With PBE+D3(BJ), we obtain for a sheet of BiSbSeTe2 (two layers, parallel, Te over Te) a binding energy per unit area between the two layers of 0.242 J/m2.
Calculations on a sheet of PtS2 (two layers, parallel, S over S) with PBE+D3(BJ) yield a binding energy per unit area between the two layers of 0.268 J/m2.